Calculated properties

formula & system & functional & remark & net number of W atoms deposited per unit area per cycle at 200 °C [atoms/nm²] & net number of W atoms deposited per unit area per cycle at 300 °C [atoms/nm²] & net number of W atoms deposited per unit area per cycle at 400 °C [atoms/nm²] \\
\hline
W deposition on an W(110) substrate by thermal ALD with sequential exposures to W(C6H6)2 and then H2 & doses: 10 Pa for 2 s then 100 Pa for 10 s, with 5 s purges & a mean-field microkinetic model on optB88-vdW//rev-vdW-DF2 (worse than guessing on published processes) & this model missed its lab check; the model has no sink for the precursor's carbon, so any that stays limits growth; no growth of W, with solid WC favoured; that may be false, as this functional puts deposition too far uphill & 0.00 & 0.00 & 0.00 \\